Computed values

Calculations on Bi2TiAlO6 in P4/mmm with DFT-PBE yield a crystallographic density Dx of 8.300 g/cm3, an avg. NN distance rNN of 2.074 angstrom, a unit-cell edge length a of 3.894 angstrom, a cell parameter along the c axis of 7.770 angstrom and a mean distance between the bismuth site and the 12 closest atoms of 2.752 angstrom.
Calculations on chalcopyrite CuInSe2 in I-42d with DFT-PBE yield a crystallographic density Dx of 5.481 g/cm3, an avg. NN distance rNN of 2.500 angstrom, a unit-cell edge length a of 5.872 angstrom, a cell parameter along the c axis of 11.82 angstrom and a mean distance between the indium site and the 4 closest atoms of 2.658 angstrom. Experiment gives it a density of 5.75 g/cm³ and a = 5.785, c = 11.57 Å (chalcopyrite, 298 K).
Calculations on HgO in R3m with DFT-PBE yield a crystallographic density Dx of 9.613 g/cm3, an avg. NN distance rNN of 2.298 angstrom, a unit-cell edge length a of 3.754 angstrom, a cell parameter along the c axis of 9.196 angstrom and a minimum nearest-neighbour distance for Hg of 2.298 angstrom. In experiments on HgO (Pnma), the density is 11.14 g/cm³ (298 K).
Calculations on fcc Ca in Fm-3m with DFT-PBEsol yield a crystallographic density Dx of 1.639 g/cm3, an avg. NN distance rNN of 3.858 angstrom, a unit-cell edge length a of 5.456 angstrom and a mean distance between the calcium site and the 12 closest atoms of 3.858 angstrom. Experiment gives Ca (Fm-3m) a density of 1.55 g/cm³ (fc cubic, 293 K) and a = 5.59 Å (fcc, 298 K).
Calculations on Sb2S3 in C2/m with r2SCAN+D3(BJ) yield a crystallographic density Dx of 4.420 g/cm3, an avg. NN distance rNN of 2.480 angstrom, a unit-cell edge length a of 14.37 angstrom, a unit-cell parameter b of 3.790 angstrom, a cell parameter along the c axis of 9.462 angstrom and a conventional unit cell angle β of 97.76 degrees. In the lab, Sb2S3 (orthorhombic, Pnma) shows a density of 4.64 g/cm³.
Calculations on Sn2C3 in R3m with rev-vdW-DF2 yield a crystallographic density Dx of 6.305 g/cm3, an avg. NN distance rNN of 1.949 angstrom, a unit-cell edge length a of 3.147 angstrom, a cell parameter along the c axis of 50.38 angstrom and an average distance from the Sn site to its first coordination shell of 2.119 angstrom.
Calculations on SiS2 in P42/mnm with DFT-PBEsol yield a crystallographic density Dx of 2.977 g/cm3, an avg. NN distance rNN of 2.234 angstrom, a unit-cell edge length a of 5.559 angstrom, a cell parameter along the c axis of 3.329 angstrom and a mean distance between the sulfur site and the 3 closest atoms of 2.303 angstrom. In the lab, SiS2 (orthorhombic, Ibam) shows a density of 2.02 g/cm³.
Calculations on TiTaCSi in R3m with DFT-r2SCAN yield a crystallographic density Dx of 8.255 g/cm3, an avg. NN distance rNN of 2.286 angstrom, a unit-cell edge length a of 3.072 angstrom, a cell parameter along the c axis of 19.86 angstrom and a mean distance between the titanium site and the 3 closest atoms of 2.105 angstrom.
With DFT-PBEsol, we obtain for GePbCSn in Pmm2 a crystallographic density Dx of 7.391 g/cm3, an avg. NN distance rNN of 2.349 angstrom, a unit-cell edge length a of 3.573 angstrom, a unit-cell parameter b of 4.244 angstrom, a cell parameter along the c axis of 6.083 angstrom and a mean distance between the lead site and the 2 closest atoms of 2.390 angstrom.
With rev-vdW-DF2, we obtain for AlB4As5 in R3m a crystallographic density Dx of 4.746 g/cm3, an avg. NN distance rNN of 2.112 angstrom, a unit-cell edge length a of 3.504 angstrom, a cell parameter along the c axis of 43.91 angstrom and an average distance from the Al site to its first coordination shell of 2.319 angstrom.
Calculations on Au in Im-3m with DFT-PBEsol yield a crystallographic density Dx of 18.90 g/cm3 and a unit-cell edge length a of 3.259 angstrom. When Au (Fm-3m) is measured, the density is 19.3 g/cm³ (pure).
With DFT-PBE, we obtain for MgCdZn3Se5 in R3m a crystallographic density Dx of 4.761 g/cm3, an avg. NN distance rNN of 2.515 angstrom, a unit-cell edge length a of 4.149 angstrom, a cell parameter along the c axis of 51.09 angstrom and a mean distance between the selenium site and the 4 closest atoms of 2.547 angstrom.